Computed values

With LDA, we obtain for Sr₂Ca₃Bi₂O₂ (strontium calcium bismuth oxide) (P4̄m2, No. 115) (remark: doubtful: it includes the strain energy of another functional's geometry) an energy of mixing from Sr5Bi2O2 and Ca5Bi2O2 in the P4/mmm structure of 12.17 meV/atom.